Relaxed structures from a DFT study of a Si dangling bond (backed by two O and one Si) near the interface of SiO2 on Si(111)

They can include metastable forms and reference structures, such as a clean host or a free molecule. Learned potentials proposed many of the starting structures, and made any amorphous part.

A reaction's end (H6O85Si182), relaxed in r2SCAN:
273
Lattice="11.5491 0 0 0 13.3358 0 -0.2515 0.7446 30.4363" pbc="T T T"
Si 7.609 0.201 0.638
Si 9.537 3.626 0.552
Si 11.434 0.284 0.681
Si 1.952 3.453 0.728
Si 0.027 6.9 0.724
Si 3.748 6.933 0.729
Si 1.85 10.276 0.707
Si 5.604 10.336 0.681
Si 9.584 10.263 0.66
Si 3.777 0.39 0.768
Si 5.669 3.599 0.804
Si 7.611 6.853 0.835
Si 7.587 9.168 1.336
Si 7.641 2.463 1.382
Si 11.454 2.509 1.429
Si 1.845 12.521 1.421
Si 1.892 5.718 1.478
Si 9.605 5.808 1.474
Si 11.488 9.138 1.476
Si 3.749 9.154 1.509
Si 5.67 12.525 1.496
Si 9.539 12.473 1.468
Si 5.654 5.816 1.57
Si 3.815 2.5 1.74
Si 7.615 9.159 3.741
Si 7.643 2.472 3.775
Si 11.469 2.494 3.808
Si 1.87 5.774 3.843
Si 9.583 5.803 3.831
Si 11.475 9.142 3.829
Si 1.846 12.498 3.799
Si 9.546 12.48 3.823
Si 5.682 5.82 3.902
Si 3.772 9.152 3.855
Si 5.689 12.499 3.85
Si 3.79 2.487 4.031
Si 9.552 1.369 4.603
Si 7.638 4.697 4.592
Si 11.486 4.695 4.641
Si 1.847 8.016 4.605
Si 9.532 8.042 4.586
Si 5.71 8.058 4.622
Si 3.758 11.384 4.625
Si 7.617 11.363 4.595
Si 11.475 11.373 4.601
Si 1.822 1.363 4.651
Si 5.74 1.367 4.667
Si 3.776 4.719 4.721
Si 1.833 1.359 7.01
Si 5.728 1.362 7.012
Si 9.553 1.368 6.967
Si 3.781 4.712 7.048
Si 7.64 4.705 6.954
Si 11.485 4.701 6.991
Si 1.854 8.027 6.961
Si 9.545 8.04 6.961
Si 5.713 8.052 6.981
Si 3.769 11.377 6.987
Si 7.63 11.361 6.96
Si 11.473 11.371 6.961
Si 1.838 10.248 7.749
Si 7.642 0.239 7.77
Si 11.456 0.244 7.785
Si 3.779 0.263 7.784
Si 1.848 3.587 7.788
Si 5.726 3.594 7.765
Si 9.552 3.592 7.752
Si 3.782 6.942 7.775
Si 7.626 6.926 7.767
Si 11.476 6.931 7.755
Si 5.702 10.271 7.769
Si 9.553 10.259 7.763
Si 1.854 3.59 10.136
Si 5.735 3.594 10.11
Si 9.556 3.597 10.102
Si -0.058 6.932 10.117
Si 3.786 6.931 10.123
Si 7.628 6.93 10.136
Si 1.835 10.241 10.105
Si 5.708 10.268 10.128
Si 9.559 10.263 10.132
Si 7.636 13.575 10.123
Si 11.455 13.578 10.145
Si 3.782 0.262 10.152
Si -0.086 2.479 10.892
Si 3.803 2.511 10.894
Si 7.65 2.462 10.891
Si 1.866 5.814 10.916
Si 5.696 5.805 10.915
Si 9.567 5.824 10.887
Si -0.084 9.139 10.947
Si 3.77 9.154 10.883
Si 7.635 9.161 10.92
Si 1.841 12.457 10.888
Si 5.711 12.481 10.938
Si 9.53 12.473 10.967
Si -0.078 2.482 13.236
Si 3.821 2.537 13.242
Si 7.668 2.458 13.24
Si 9.587 5.828 13.235
Si 3.767 9.152 13.225
Si 1.835 12.44 13.235
Si 1.882 5.813 13.28
Si 5.693 5.793 13.277
Si -0.094 9.129 13.327
Si 7.643 9.165 13.285
Si 5.711 12.482 13.306
Si 9.508 12.482 13.343
Si 1.89 1.366 13.852
Si 7.669 4.692 13.942
Si 5.72 1.399 14.028
Si -0.051 4.699 14.031
Si 5.699 8.041 13.958
Si 3.771 11.355 14.034
Si 9.576 1.382 14.126
Si 1.87 8.032 14.061
Si 9.515 8.009 14.134
Si -0.115 11.367 14.077
Si 3.773 4.724 14.191
Si 7.593 11.351 14.202
Si 1.931 1.344 16.137
Si 7.699 4.658 16.257
Si 5.694 8.041 16.276
Si 5.718 1.411 16.371
Si -0.016 4.713 16.38
Si 1.885 8.036 16.417
Si 3.742 11.343 16.383
Si 11.378 11.361 16.436
Si 9.608 1.406 16.521
Si 9.479 7.944 16.53
Si 3.777 4.731 16.641
Si 7.553 11.33 16.63
Si 3.801 13.583 17.042
Si 1.77 10.274 17.11
Si 0.07 13.62 17.079
Si 1.816 3.452 17.162
Si 5.807 3.639 17.165
Si 9.62 3.677 17.25
Si 7.451 6.789 17.166
Si -0.039 6.929 17.178
Si 7.609 13.646 17.186
Si 3.854 7.048 17.32
Si 5.558 10.154 17.291
Si 9.497 10.158 17.319
H 3.755 13.619 18.522
O 1.522 2.999 18.741
O 6.919 6.47 18.721
O 1.654 10.313 18.744
O 0.543 13.79 18.662
O 7.42 0.545 18.811
O 6.157 3.869 18.772
O 9.737 3.909 18.891
O 4.135 7.438 18.926
O 5.241 9.849 18.905
O 9.569 9.929 18.967
Si 0.165 6.83 19.508
Si 1.196 1.637 19.56
Si 6.569 5.171 19.658
H 1.206 5.845 19.885
Si 4.536 8.723 19.87
O 10.249 6.286 20.048
O 0.597 8.291 20.125
O 7.985 11.668 20.056
Si 9.528 4.829 20.222
Si 1.613 9.566 20.167
Si 8.031 13.275 20.163
O 2.539 1.098 20.276
Si 8.908 10.38 20.373
O 9.541 13.793 20.357
O 7.934 4.905 20.481
O 3.139 9.188 20.543
O 0.126 1.922 20.732
O 5.309 5.375 20.668
O 5.533 8.486 21.147
O 7.989 9.245 21.057
O 1.115 10.652 21.244
Si 10.639 0.906 21.448
O 10.047 10.747 21.438
O 7.2 13.758 21.425
O 4.775 1.397 21.542
O 10.159 4.177 21.539
Si 3.177 1.47 21.704
Si -0.121 11.305 22.033
O -0.141 12.918 21.954
O 2.726 2.967 22.143
Si 6.711 9.171 22.051
Si 5.187 5.521 22.276
Si 6.034 0.879 22.4
O 1.374 6.801 22.589
O 6.306 10.647 22.586
O 10.012 1.793 22.659
O 6.634 6.113 22.669
O 3.932 6.45 22.745
Si 10.442 3.354 22.885
O 2.66 13.778 22.854
H 0.585 7.199 22.962
O 5.117 4.115 23.073
O 0.434 3.422 23.272
O 5.564 12.999 23.326
O 6.621 2.023 23.361
Si 2.002 3.39 23.538
O 7.094 8.425 23.459
Si 2.551 6.345 23.609
O -0.01 10.854 23.567
Si 6.037 11.573 23.881
Si 7.016 6.905 24.009
Si 5.999 3.28 24.136
O 9.699 4.032 24.134
O 2.462 4.812 24.087
Si 2.28 0.707 24.416
O 8.417 6.345 24.628
O 2.369 2.296 24.671
O 0.755 13.611 24.675
O 7.222 4.075 24.798
O 4.823 11.039 24.797
O 7.339 11.749 24.845
O 2.298 10.873 24.938
H 9.865 13.073 24.861
O 5.784 6.62 25.047
O 2.379 7.166 25.004
Si 0.715 10.588 24.973
Si 8.64 4.781 25.064
O 0.571 9.026 25.305
O 5.037 2.836 25.355
O 3.31 13.239 25.366
Si 3.547 11.651 25.58
Si 11.108 13.068 25.627
Si 1.474 7.944 26.092
O 0.024 11.563 26.064
Si 7.544 11.98 26.438
O 9.081 4.673 26.617
Si 5.727 6.265 26.633
O 7.525 13.549 26.821
Si 5.086 3.244 26.919
O 8.946 11.3 26.886
O 10.928 13.989 26.931
O 5.794 4.702 27.025
O 0.353 7.127 26.957
O 7.038 7.026 27.15
O 2.478 8.604 27.183
O 3.761 11.424 27.171
O 4.358 6.795 27.274
O 6.369 11.26 27.253
O 3.624 3.311 27.574
O 5.909 2.121 27.726
O 8.476 2.426 27.802
O 10.928 3.169 27.8
O 10.636 9.373 27.789
Si 7.303 1.351 27.949
O 1.553 1.768 27.91
Si 9.412 3.725 27.888
Si -0.047 1.669 28.031
Si 3.763 8.086 28.021
O 4.908 9.22 28.033
Si 5.025 10.829 27.996
O 9.472 7.051 28.084
Si 10.912 7.785 28.069
Si 9.315 10.275 28.08
O 8.072 9.239 28.243
Si 7.972 7.627 28.286
Si 2.681 2.629 28.682
O 9.213 4.449 29.328
O 7.323 0.719 29.435
O 9.473 11.112 29.449
O 11.069 1.084 29.474
O 0.018 7.609 29.528
O 3.366 7.688 29.523
O 5.073 11.36 29.511
O 3.51 1.572 29.603
O 1.98 3.809 29.569
O 7.276 7.217 29.669
H 1.615 10.974 29.65
H 5.252 4.363 29.759

A reaction's end (H6O85Si182), relaxed in r2SCAN:
273
Lattice="11.5491 0 0 0 13.3358 0 -0.2515 0.7446 30.4363" pbc="T T T"
Si 7.601 0.201 0.634
Si 9.544 3.625 0.558
Si 11.432 0.286 0.679
Si 1.952 3.452 0.729
Si 0.03 6.902 0.733
Si 3.754 6.935 0.747
Si 1.852 10.275 0.706
Si 5.607 10.341 0.685
Si 9.588 10.262 0.657
Si 3.776 0.391 0.765
Si 5.671 3.601 0.801
Si 7.617 6.854 0.836
Si 7.59 9.169 1.334
Si 7.643 2.463 1.378
Si 11.457 2.508 1.435
Si 1.844 12.522 1.416
Si 1.894 5.717 1.484
Si 9.608 5.808 1.478
Si 11.491 9.14 1.478
Si 3.753 9.159 1.514
Si 5.667 12.528 1.502
Si 9.536 12.474 1.46
Si 5.661 5.816 1.573
Si 3.818 2.501 1.738
Si 7.618 9.16 3.739
Si 7.644 2.472 3.772
Si 11.471 2.494 3.813
Si 1.872 5.773 3.846
Si 9.586 5.804 3.834
Si 11.478 9.143 3.829
Si 1.846 12.5 3.794
Si 9.546 12.482 3.815
Si 5.686 5.82 3.904
Si 3.774 9.156 3.858
Si 5.689 12.502 3.854
Si 3.792 2.488 4.029
Si 1.825 1.362 4.649
Si 9.552 1.369 4.601
Si 7.641 4.696 4.593
Si 11.488 4.695 4.644
Si 1.85 8.017 4.604
Si 9.534 8.044 4.586
Si 5.713 8.06 4.619
Si 3.757 11.387 4.625
Si 7.619 11.365 4.591
Si 11.475 11.374 4.594
Si 5.743 1.369 4.668
Si 3.779 4.719 4.72
Si 1.835 1.357 7.007
Si 5.73 1.363 7.013
Si 9.553 1.367 6.966
Si 3.784 4.711 7.047
Si 7.642 4.704 6.954
Si 11.487 4.701 6.993
Si 1.856 8.027 6.959
Si 9.546 8.041 6.96
Si 5.715 8.055 6.976
Si 3.77 11.38 6.985
Si 7.633 11.364 6.955
Si 11.474 11.37 6.953
Si 1.838 10.25 7.742
Si 7.643 0.239 7.772
Si 11.457 0.241 7.777
Si 3.78 0.264 7.785
Si 1.851 3.585 7.785
Si 5.728 3.594 7.766
Si 9.553 3.59 7.75
Si 3.785 6.942 7.769
Si 7.626 6.927 7.762
Si 11.478 6.932 7.753
Si 5.704 10.275 7.76
Si 9.554 10.262 7.759
Si 1.857 3.585 10.131
Si 5.737 3.592 10.112
Si 9.556 3.593 10.099
Si -0.056 6.932 10.114
Si 3.789 6.932 10.115
Si 7.627 6.931 10.129
Si 1.836 10.243 10.097
Si 5.711 10.274 10.117
Si 9.559 10.267 10.127
Si 7.637 13.574 10.127
Si 11.456 13.57 10.135
Si 3.783 0.262 10.154
Si -0.085 2.468 10.876
Si 3.805 2.51 10.898
Si 7.651 2.46 10.894
Si 1.871 5.81 10.903
Si 5.697 5.804 10.912
Si 9.566 5.823 10.876
Si -0.084 9.141 10.938
Si 3.775 9.16 10.864
Si 7.635 9.163 10.908
Si 1.843 12.456 10.889
Si 5.71 12.482 10.944
Si 9.533 12.475 10.97
Si -0.077 2.46 13.214
Si 3.823 2.536 13.248
Si 7.669 2.457 13.244
Si 9.584 5.825 13.221
Si 3.776 9.162 13.2
Si 1.838 12.439 13.237
Si 1.888 5.806 13.263
Si 5.692 5.794 13.274
Si -0.092 9.135 13.315
Si 7.64 9.17 13.269
Si 5.708 12.483 13.316
Si 9.511 12.486 13.351
Si 1.892 1.364 13.858
Si 7.668 4.693 13.938
Si 5.697 8.045 13.944
Si 5.722 1.401 14.041
Si -0.051 4.677 13.979
Si 1.883 8.036 14.014
Si 3.768 11.352 14.049
Si 9.577 1.389 14.14
Si 9.512 8.012 14.109
Si -0.111 11.368 14.083
Si 3.774 4.724 14.196
Si 7.596 11.353 14.197
Si 1.933 1.343 16.145
Si -0.016 4.665 16.312
Si 7.696 4.664 16.252
Si 5.682 8.055 16.26
Si 5.722 1.414 16.389
Si 1.91 8.047 16.355
Si 3.733 11.337 16.405
Si 11.384 11.366 16.445
Si 9.609 1.431 16.544
Si 9.453 7.957 16.502
Si 7.56 11.336 16.622
Si 3.777 4.735 16.651
Si -0.04 6.908 16.94
Si 7.433 6.8 17.143
Si 1.757 10.251 17.127
Si 0.066 13.628 17.09
Si 3.802 13.582 17.051
Si 1.817 3.451 17.166
Si 5.811 3.647 17.18
Si 7.618 13.649 17.197
Si 9.62 3.719 17.27
Si 3.85 7.055 17.319
Si 5.569 10.162 17.289
Si 9.501 10.161 17.314
H 0.22 6.753 18.421
H 3.751 13.62 18.53
O 1.496 2.998 18.737
O 6.889 6.506 18.696
O 0.533 13.789 18.675
O 7.439 0.529 18.824
O 6.181 3.895 18.782
O 1.608 10.178 18.753
O 9.759 4.044 18.889
O 4.132 7.47 18.916
O 5.28 9.857 18.906
O 9.565 9.917 18.954
Si 1.183 1.641 19.571
Si 6.571 5.215 19.655
Si 4.567 8.737 19.871
O 8.018 11.661 20.084
Si 0.49 6.599 20.227
Si 1.641 9.54 20.232
Si 8.045 13.267 20.182
O 2.534 1.106 20.275
Si 9.543 4.88 20.282
O 10.366 6.29 20.303
O 0.635 8.272 20.352
Si 8.943 10.368 20.377
O 9.547 13.8 20.395
O 7.94 5.006 20.476
O 3.192 9.22 20.568
O 5.301 5.407 20.659
O 0.125 1.918 20.755
O 5.572 8.48 21.139
O 8.027 9.244 21.083
O 1.196 10.712 21.247
O 10.112 10.725 21.408
O 7.195 13.752 21.431
Si 10.653 0.893 21.483
O 4.769 1.388 21.539
O 10.032 4.055 21.562
Si 3.171 1.468 21.706
Si -0.075 11.299 22.029
O -0.118 12.908 21.972
Si 6.737 9.169 22.058
O 2.722 2.962 22.151
Si 5.166 5.537 22.267
Si 6.026 0.876 22.4
O 6.315 10.643 22.59
O 10.052 1.735 22.736
O 6.608 6.126 22.676
O 3.899 6.456 22.741
O 1.29 6.88 22.772
Si 10.417 3.317 22.922
O 2.658 13.776 22.857
O 5.102 4.124 23.054
O 0.42 3.469 23.243
H 0.707 7.518 23.196
O 5.565 12.996 23.331
O 6.603 2.029 23.357
Si 1.981 3.392 23.532
O 7.107 8.425 23.472
O 0.017 10.812 23.556
Si 2.555 6.351 23.663
Si 6.045 11.571 23.883
Si 7.013 6.905 24.015
Si 5.977 3.289 24.123
O 2.451 4.81 24.086
O 9.692 3.986 24.187
Si 2.271 0.701 24.417
O 8.413 6.329 24.624
O 2.321 2.294 24.67
O 0.757 13.573 24.682
O 7.199 4.077 24.793
O 4.833 11.041 24.805
O 7.347 11.748 24.846
O 2.313 10.873 24.949
H 9.867 13.041 24.864
Si 0.735 10.565 24.969
Si 8.623 4.768 25.076
O 5.781 6.63 25.057
O 2.456 7.145 25.079
O 5.005 2.854 25.338
O 0.619 8.992 25.283
O 3.316 13.247 25.366
Si 3.559 11.659 25.585
Si 11.108 13.034 25.631
Si 1.51 7.937 26.125
O 0.022 11.524 26.058
Si 7.554 11.981 26.438
O 9.045 4.671 26.635
Si 5.73 6.267 26.642
O 7.536 13.55 26.82
Si 5.072 3.246 26.906
O 8.956 11.299 26.885
O 10.935 13.955 26.937
O 5.782 4.701 27.023
O 0.377 7.126 26.976
O 7.053 7.013 27.153
O 2.489 8.624 27.218
O 3.774 11.436 27.177
O 4.374 6.808 27.3
O 6.382 11.264 27.26
O 3.614 3.311 27.572
O 5.899 2.113 27.695
O 8.464 2.424 27.832
O 10.916 3.153 27.769
O 10.647 9.369 27.782
Si 7.29 1.347 27.947
O 1.548 1.764 27.91
Si 9.406 3.719 27.893
Si -0.053 1.659 28.023
Si 3.78 8.098 28.045
Si 5.036 10.841 28.005
O 9.486 7.047 28.087
Si 10.924 7.784 28.076
O 4.923 9.233 28.056
Si 9.324 10.27 28.075
O 8.083 9.232 28.235
Si 7.985 7.62 28.285
Si 2.674 2.627 28.681
O 9.236 4.447 29.334
O 9.482 11.104 29.447
O 7.288 14.049 29.433
O 11.06 1.094 29.473
O 0.024 7.616 29.538
O 3.377 7.693 29.542
O 5.08 11.379 29.517
O 3.509 1.574 29.6
O 1.973 3.806 29.569
H 1.618 10.969 29.65
O 7.288 7.216 29.669
H 5.253 4.368 29.756

A reaction's end (H6O85Si182), relaxed in HSE06:
273
Lattice="11.5491 0 0 0 13.3358 0 -0.2515 0.7446 30.4363" pbc="T T T"
Si 9.543 3.621 0.558
Si 7.607 0.209 0.657
Si 11.442 0.285 0.699
Si 0.026 6.903 0.735
Si 3.753 6.934 0.737
Si 1.849 10.281 0.733
Si 5.6 10.337 0.692
Si 9.584 10.262 0.677
Si 3.778 0.395 0.794
Si 1.956 3.456 0.751
Si 5.674 3.601 0.834
Si 7.616 6.857 0.854
Si 7.647 2.467 1.405
Si 11.458 2.509 1.446
Si 7.585 9.172 1.355
Si 1.848 12.524 1.448
Si 1.894 5.723 1.487
Si 9.608 5.804 1.485
Si 11.489 9.139 1.494
Si 3.749 9.154 1.523
Si 5.67 12.525 1.509
Si 9.54 12.476 1.475
Si 5.658 5.821 1.585
Si 3.819 2.504 1.764
Si 7.646 2.474 3.791
Si 11.47 2.496 3.821
Si 1.871 5.777 3.849
Si 9.585 5.803 3.839
Si 11.475 9.143 3.843
Si 7.615 9.162 3.755
Si 1.847 12.501 3.818
Si 9.546 12.483 3.83
Si 5.683 5.824 3.914
Si 3.773 9.153 3.867
Si 5.689 12.5 3.861
Si 3.79 2.49 4.051
Si 9.554 1.37 4.614
Si 7.639 4.7 4.6
Si 11.488 4.697 4.649
Si 1.848 8.017 4.613
Si 9.532 8.042 4.594
Si 5.71 8.061 4.633
Si 3.759 11.384 4.635
Si 7.619 11.366 4.604
Si 11.474 11.375 4.61
Si 1.822 1.365 4.664
Si 5.742 1.368 4.676
Si 3.776 4.723 4.729
Si 1.832 1.361 7.018
Si 5.728 1.363 7.018
Si 9.553 1.37 6.974
Si 7.64 4.708 6.959
Si 11.485 4.704 6.996
Si 1.853 8.028 6.966
Si 9.543 8.04 6.965
Si 5.712 8.055 6.988
Si 3.769 11.378 6.994
Si 7.63 11.363 6.965
Si 11.472 11.373 6.967
Si 3.78 4.715 7.053
Si 7.642 0.241 7.773
Si 11.455 0.246 7.788
Si 3.778 0.264 7.786
Si 1.847 3.589 7.79
Si 5.725 3.596 7.764
Si 9.552 3.595 7.753
Si 3.781 6.945 7.777
Si 7.625 6.928 7.77
Si 11.475 6.933 7.757
Si 1.836 10.25 7.75
Si 5.702 10.273 7.773
Si 9.552 10.26 7.764
Si 1.853 3.592 10.134
Si 5.734 3.595 10.106
Si 9.554 3.6 10.101
Si -0.06 6.934 10.116
Si 3.784 6.933 10.122
Si 7.626 6.932 10.135
Si 1.832 10.242 10.103
Si 5.707 10.27 10.129
Si 9.557 10.264 10.129
Si 7.634 13.577 10.122
Si 11.453 13.58 10.144
Si 3.779 0.264 10.151
Si -0.088 2.481 10.886
Si 3.802 2.513 10.889
Si 7.648 2.464 10.885
Si 1.864 5.816 10.91
Si 5.694 5.806 10.91
Si 9.565 5.826 10.884
Si -0.087 9.14 10.944
Si 3.767 9.157 10.878
Si 7.634 9.162 10.915
Si 1.839 12.458 10.883
Si 5.708 12.484 10.933
Si 9.529 12.474 10.961
Si -0.081 2.484 13.226
Si 3.82 2.54 13.233
Si 7.665 2.46 13.231
Si 9.584 5.83 13.231
Si 3.763 9.153 13.215
Si 1.831 12.442 13.227
Si 1.878 5.814 13.27
Si 5.689 5.794 13.268
Si -0.099 9.13 13.32
Si 7.641 9.165 13.275
Si 5.707 12.486 13.297
Si 9.505 12.483 13.332
Si 1.887 1.369 13.836
Si 7.665 4.693 13.931
Si 5.695 8.042 13.943
Si 5.718 1.401 14.021
Si -0.053 4.7 14.02
Si 1.867 8.032 14.048
Si 3.768 11.357 14.022
Si 9.573 1.384 14.111
Si 9.512 8.011 14.13
Si 11.43 11.369 14.066
Si 3.769 4.726 14.179
Si 7.589 11.352 14.182
Si 1.931 1.346 16.117
Si 7.693 4.657 16.244
Si 5.691 8.042 16.257
Si 5.717 1.413 16.363
Si -0.019 4.712 16.366
Si 1.88 8.036 16.399
Si 3.736 11.343 16.367
Si 11.372 11.363 16.423
Si 9.606 1.408 16.5
Si 9.474 7.946 16.525
Si 3.771 4.735 16.622
Si 7.544 11.331 16.6
Si 3.798 13.584 17.023
Si 1.815 3.451 17.146
Si 1.763 10.273 17.09
Si 0.071 13.624 17.057
Si 5.798 3.644 17.152
Si 9.616 3.678 17.23
Si 7.445 6.789 17.151
Si -0.041 6.926 17.166
Si 7.611 13.642 17.166
Si 3.852 7.053 17.302
Si 5.554 10.154 17.268
Si 9.484 10.166 17.305
H 3.745 13.619 18.502
O 0.548 0.46 18.635
O 1.529 2.994 18.723
O 6.909 6.468 18.701
O 1.65 10.303 18.721
O 7.435 0.524 18.79
O 6.134 3.881 18.759
O 9.729 3.911 18.867
O 4.137 7.447 18.903
O 5.247 9.849 18.881
O 9.537 9.962 18.952
Si 1.202 1.633 19.54
Si 0.173 6.821 19.495
Si 6.56 5.176 19.644
Si 4.542 8.729 19.848
H 1.216 5.842 19.872
O 10.264 6.269 20.039
O 0.61 8.282 20.103
Si 1.619 9.56 20.144
O 7.976 11.682 20.104
Si 9.524 4.823 20.202
Si 8.031 13.288 20.159
O 2.545 1.098 20.259
O 9.543 13.795 20.347
Si 8.9 10.388 20.374
O 7.932 4.913 20.451
O 3.146 9.195 20.516
O 0.134 1.903 20.715
O 5.315 5.376 20.672
O 7.988 9.246 21.05
O 5.536 8.495 21.128
O 1.118 10.645 21.219
Si 10.646 0.894 21.433
O 10.056 10.721 21.428
O 7.2 13.823 21.399
O 4.765 1.393 21.547
O 10.13 4.153 21.52
Si 3.168 1.466 21.694
O -0.148 12.898 21.936
Si 6.716 9.157 22.046
Si -0.115 11.288 22.016
O 2.716 2.96 22.131
Si 5.191 5.508 22.281
Si 6.03 0.881 22.393
O 10.028 1.778 22.647
O 1.393 6.822 22.591
O 6.31 10.616 22.613
O 6.639 6.087 22.679
O 3.943 6.439 22.762
O 2.646 13.777 22.841
Si 10.433 3.343 22.867
H 0.611 7.228 22.965
O 5.12 4.102 23.073
O 0.424 3.44 23.242
O 5.585 12.972 23.288
O 6.593 2.003 23.39
O 7.116 8.395 23.438
Si 1.987 3.389 23.518
O 0.013 10.835 23.547
Si 2.555 6.34 23.612
Si 6.041 11.563 23.887
Si 7.032 6.887 24.008
Si 5.989 3.275 24.149
O 9.688 4.007 24.12
O 2.449 4.806 24.069
Si 2.268 0.705 24.402
O 8.427 6.32 24.63
O 2.342 2.294 24.65
O 0.753 13.596 24.673
O 7.221 4.058 24.806
O 4.818 11.053 24.801
O 7.33 11.752 24.863
H 9.858 13.103 24.889
O 2.368 7.144 25.015
Si 0.719 10.58 24.962
O 2.298 10.877 24.954
Si 8.644 4.756 25.064
O 5.807 6.628 25.057
O 0.582 9.019 25.297
O 3.306 13.247 25.348
O 5.02 2.859 25.37
Si 3.545 11.664 25.583
Si 11.114 13.063 25.635
O 0.007 11.547 26.042
Si 1.467 7.934 26.096
Si 7.533 11.978 26.456
O 9.095 4.644 26.612
Si 5.735 6.276 26.64
O 7.509 13.542 26.848
Si 5.088 3.26 26.933
O 8.934 11.303 26.908
O 5.793 4.716 27.034
O 0.34 7.133 26.964
O 10.974 13.964 26.955
O 7.039 7.031 27.172
O 2.465 8.585 27.193
O 3.761 11.453 27.175
O 4.365 6.809 27.272
O 6.359 11.255 27.265
O 3.637 3.325 27.61
O 5.92 2.137 27.726
O 8.487 2.409 27.807
O 10.935 3.148 27.803
O 10.627 9.375 27.796
O 1.572 1.78 27.933
Si 9.423 3.706 27.892
Si 7.301 1.355 27.963
Si -0.024 1.66 28.049
Si 3.757 8.085 28.026
O 4.88 9.235 28.032
Si 5.011 10.839 28.005
O 9.469 7.053 28.097
Si 10.905 7.79 28.078
Si 9.309 10.274 28.095
Si 7.974 7.63 28.303
O 8.071 9.239 28.255
Si 2.692 2.64 28.711
O 9.226 4.424 29.335
O 7.311 0.746 29.455
O 11.098 1.084 29.494
O 0.005 7.62 29.54
O 3.382 7.686 29.532
O 9.472 11.098 29.469
O 5.069 11.355 29.523
O 3.511 1.581 29.633
O 1.989 3.816 29.596
O 7.288 7.228 29.689
H 1.611 10.988 29.678
H 5.263 4.361 29.791
